Computed values

With rev-vdW-DF2, we obtain for an ordered monolayer of the carboxylic acid C9H18O2 (R-COOH → RCOO* + H*, R = octyl, H* on a surface anion) on bare monoclinic HfO2(001) (3.79 molecules per nm², 1 per cell) (remark: this kind of calculation missed its lab check; includes a rearrangement of the surface) a monolayer thickness (from the uncoated surface's top atom to the molecules', not counting H) of 8.4 Å.

With rev-vdW-DF2, we obtain for an ordered monolayer of the thiol C12H10S (R-SH → RS* + ½ H2, R = biphenyl-4-yl) on clean Ag(111) (coverage 3.97 molecules nm⁻², 2 per surface cell) (remark: this kind of calculation missed its lab check; without the metal adatoms that real thiolates bind) a monolayer thickness (from the uncoated surface's top atom to the molecules', not counting H) of 9.1 Å.

Calculations on an ordered monolayer of the sulfonic acid C10H5F17O3S (R-SO3H → RSO3* + ½ H2, R = 1H,1H,2H,2H-perfluorodecyl) on bare W(110) (2.83 molecules per nm², 1 per cell) with rev-vdW-DF2 (remark: this kind of calculation missed its lab check) yield a monolayer thickness (from the uncoated surface's top atom to the molecules', not counting H) of 13.0 Å.

Calculations on an ordered monolayer of the thiol C4H10S (R-SH → RS* + ½ H2, R = butyl) on bare TiN(100) (3.74 molecules per nm², 1 per cell) with rev-vdW-DF2 (remark: this kind of calculation missed its lab check) yield a monolayer thickness (from the uncoated surface's top atom to the molecules', not counting H) of 5.2 Å.

Calculations on an ordered monolayer of the thiol C11H25NS (R-SH → RS* + ½ H2, R = 11-aminoundecyl) on clean Au(111) (coverage 3.92 molecules nm⁻², 2 per surface cell) with rev-vdW-DF2 (remark: this kind of calculation missed its lab check; without the metal adatoms that real thiolates bind; without the herringbone reconstruction) yield a monolayer thickness (from the uncoated surface's top atom to the molecules', not counting H) of 12.5 Å.

Calculations on an ordered monolayer of the carboxylic acid C3H6O2 (R-COOH → RCOO* + H*, R = ethyl, H* on a surface anion) on clean α-Al2O3(0001) surface (coverage 3.41 molecules nm⁻², 2 per surface cell) with rev-vdW-DF2 (remark: this kind of calculation missed its lab check; a surface atom has sunk, which raises the work function, and another form may be as low) yield a monolayer thickness (from the uncoated surface's top atom to the molecules', not counting H) of 4.8 Å.

Calculations on an ordered monolayer of the phosphonic acid C4H11O3P (R-PO(OH)2 → RPO3H* + ½ H2, R = butyl) on clean Ta(110) (coverage 4.35 molecules nm⁻², 1 per surface cell) with rev-vdW-DF2 (remark: this kind of calculation missed its lab check) yield a monolayer thickness (from the uncoated surface's top atom to the molecules', not counting H) of 7.6 Å.

Calculations on an ordered monolayer of the phosphonic acid C10H6F17O3P (R-PO(OH)2 → RPO3* + H2, R = 1H,1H,2H,2H-perfluorodecyl) on clean Cu(100) (coverage 3.16 molecules nm⁻², 1 per surface cell) with rev-vdW-DF2 (remark: this kind of calculation missed its lab check) yield a monolayer thickness (from the uncoated surface's top atom to the molecules', not counting H) of 13.5 Å.

With rev-vdW-DF2, we obtain for an ordered monolayer of the alkyne C6H10 (Si-H* + R-C≡CH → Si-CH=CHR*, R = butyl) on (100)-oriented silicon (2x1 reconstruction, each dimer atom passivated by one hydrogen atom) (coverage 3.38 molecules nm⁻², 2 per surface cell) (remark: this kind of calculation missed its lab check) a monolayer thickness (from the uncoated surface's top atom to the molecules', not counting H) of 5.2 Å.

Calculations on an ordered monolayer of the silanetriol C12H28O3Si (O-H* + R-Si(OH)3 → O-Si(OH)2R* + H2O, R = dodecyl) on 4H-SiC(0001), with one OH on each top Si atom (coverage 4.88 molecules nm⁻², 2 per surface cell) with rev-vdW-DF2 (remark: this kind of calculation missed its lab check; on the hexagonally stacked one of this polytype's two terraces; the silanes aren't cross-linked) yield a monolayer thickness (from the uncoated surface's top atom to the molecules', not counting H) of 15.7 Å.

Calculations on an ordered monolayer of the phosphonic acid C11H26NO3P (R-PO(OH)2 → RPO3H* + H*, R = 11-aminoundecyl, H* on a surface anion) on clean Cu2O(111) surface (coverage 3.23 molecules nm⁻², 1 per surface cell) with rev-vdW-DF2 (remark: this kind of calculation missed its lab check; a non-stoichiometric surface may be more stable; includes a rearrangement of the surface) yield a monolayer thickness (from the uncoated surface's top atom to the molecules', not counting H) of 11.9 Å.

With rev-vdW-DF2, we obtain for an ordered monolayer of the phosphonic acid C12H27O3P (R-PO(OH)2 → RPO3H* + ½ H2, R = dodecyl) on clean Rh(111) (coverage 4.6 molecules nm⁻², 2 per surface cell) (remark: this kind of calculation missed its lab check) a monolayer thickness (from the uncoated surface's top atom to the molecules', not counting H) of 16.1 Å.

Calculations on an ordered monolayer of the phosphonic acid C18H39O3P (R-PO(OH)2 → RPO3H* + H*, R = octadecyl, H* on a surface anion) on WO3(001) (monoclinic, clean surface) (coverage 3.69 molecules nm⁻², 2 per surface cell) with rev-vdW-DF2 (remark: this kind of calculation missed its lab check; protons moved, so the layer isn't quite the equation's product) yield a monolayer thickness (from the uncoated surface's top atom to the molecules', not counting H) of 16.7 Å.

Calculations on an ordered monolayer of the thiol C18H38S (R-SH → RS* + H*, R = octadecyl, H* on a surface anion) on bare rutile TiO2(110) (coverage 5.23 molecules nm⁻², 2 per surface cell) with rev-vdW-DF2 (remark: this kind of calculation missed its lab check; sensitive to the slab's thickness; not every molecule is bonded to the surface; protons moved, so the layer isn't quite the equation's product) yield a monolayer thickness (from the uncoated surface's top atom to the molecules', not counting H) of 22.6 Å.

With rev-vdW-DF2, we obtain for an ordered monolayer of the aminosilane C16H21NSi (O-H* + R-SiMe2(NMe2) → O-SiMe2R* + HNMe2, R = biphenyl-4-yl) on α-quartz SiO2(0001) with 9.7 geminal silanols per nm² (1.95 molecules per nm², 2 per cell) (remark: this kind of calculation missed its lab check) a monolayer thickness (from the uncoated surface's top atom to the molecules', not counting H) of 6.3 Å.

With rev-vdW-DF2, we obtain for an ordered monolayer of the amine C8H19N (R-NH2 → RNH2*, R = octyl) on bare Co(0001) (4.76 molecules per nm², 1 per cell) (remark: this kind of calculation missed its lab check) a monolayer thickness (from the uncoated surface's top atom to the molecules', not counting H) of 10.7 Å.